Calculated properties

Q: What does PBE give for a 2D sheet of BiTaSe₄ (uniaxial ΔL/L0 = -0.5% along the in-plane direction orthogonal to a shortest lattice vector)?
A: The lattice constant a is 3.645 Å, the lattice constant b is 6.836 Å, the mean distance to the nearest neighbour is 2.639 Å, the height between the outermost atoms is 3.474 Å, the shortest distance from Ta to its first shell of neighbours is 2.507 Å and the longest distance from Ta to its first shell of neighbours is 2.675 Å.

Q: What does HSE06 give for a 2D sheet of HfZrS₄ (biaxial in-plane strain ε = +2%)?
A: The theoretical smallest direct gap is 2.167 eV.

Task: estimate the PBE result for InAlSe₃ [#194].
Answer: formation energy -0.56 eV per atom

Q: What does PBE give for TmCr₄Al₈ [#139]?
A: The volume is 15.4 Å³ per atom.

Task: estimate the SevenNet-l3i5 (machine-learned potential) result for Ti₂NbMoN₄ [#156].
Answer: elastic constant C44 74.45 GPa

Q: What does r2SCAN+D3(BJ) give for a 2D sheet of Bi₂Se₃ (dibismuth triselenide)?
A: The electron affinity is 4.31 eV.

Task: estimate the LDA result for InGa₃O₆ [#8] (-3% (010) biaxial strain, out-of-plane dimension fixed).
Answer: electron effective mass 0.22 electron masses

Task: estimate the PET-OMat-S (machine-learned potential) result for CsCl-type PtMn (under an applied pressure of 10 GPa) (remark: without LO-TO splitting).
Answer: highest zone-center phonon 225 cm⁻¹